We ran diffusion Monte Carlo on cohesion (with LDA's fixed nodes) on forsterite (Mg2SiO4) (space group Pnma) and found that its cohesive energy by diffusion Monte Carlo is 5.82 eV per atom.
When rock-salt MgSe (space group Fm-3m) is calculated with diffusion Monte Carlo on cohesion (with LDA's fixed nodes), the cohesive energy by diffusion Monte Carlo is 3.54 eV per atom. As measured, MgSe (phase not stated) has a cohesive energy of 662 kJ/mol (heats of formation).
When AlO6Y3 (space group Cmc21, No. 36) is calculated with diffusion Monte Carlo on cohesion (with LDA's fixed nodes), the cohesive energy by diffusion Monte Carlo is 7.12 eV per atom.
When BaCa2Sb2 (space group P-3m1, No. 164) is calculated with diffusion Monte Carlo on cohesion (with LDA's fixed nodes), the cohesive energy by diffusion Monte Carlo is 3.43 eV per atom.
When O12Sc4Zr3 (space group P-1, No. 2) is calculated with diffusion Monte Carlo on cohesion (with LDA's fixed nodes), the cohesive energy by diffusion Monte Carlo is 7.36 eV per atom.
We ran diffusion Monte Carlo on cohesion (with LDA's fixed nodes) on akimotoite (MgO3Si) and found that its cohesive energy by diffusion Monte Carlo is 5.94 eV per atom.
We ran diffusion Monte Carlo on cohesion (with LDA's fixed nodes) on BaTe2 (space group I4/mcm, No. 140) and found that its cohesive energy by diffusion Monte Carlo is 3.70 eV per atom.
We ran diffusion Monte Carlo on cohesion (with LDA's fixed nodes) on BHO9P2RbSc (space group P-1, No. 2) and found that its cohesive energy by diffusion Monte Carlo is 5.67 eV per atom.
We ran diffusion Monte Carlo on cohesion (with LDA's fixed nodes) on AlSiTe (space group R-3m, No. 166) and found that its cohesive energy by diffusion Monte Carlo is 3.88 eV per atom.
We ran diffusion Monte Carlo on cohesion (with LDA's fixed nodes) on Be4SeTe3 (space group I-42m, No. 121) and found that its cohesive energy by diffusion Monte Carlo is 3.54 eV per atom.
We ran diffusion Monte Carlo on cohesion (with LDA's fixed nodes) on AsCsO6Te (space group P312, No. 149) and found that its cohesive energy by diffusion Monte Carlo is 3.83 eV per atom.
When Se2Te (space group C2, No. 5) is calculated with diffusion Monte Carlo on cohesion (with LDA's fixed nodes), the cohesive energy by diffusion Monte Carlo is 2.42 eV per atom.
We ran diffusion Monte Carlo on cohesion (with LDA's fixed nodes) on natroxalate (C2Na2O4) and found that its cohesive energy by diffusion Monte Carlo is 5.16 eV per atom.
We ran diffusion Monte Carlo on cohesion (with LDA's fixed nodes) on Br5Ca2Cs3I2 (space group I4/mmm, No. 139) and found that its cohesive energy by diffusion Monte Carlo is 3.47 eV per atom.
When NaC3H10P2O7N·H2O (space group P-1, No. 2) is calculated with diffusion Monte Carlo on cohesion (with LDA's fixed nodes), the cohesive energy by diffusion Monte Carlo is 4.25 eV per atom.
We ran diffusion Monte Carlo on cohesion (with LDA's fixed nodes) on Mg2P2Se6 (space group R-3) and found that its cohesive energy by diffusion Monte Carlo is 3.26 eV per atom.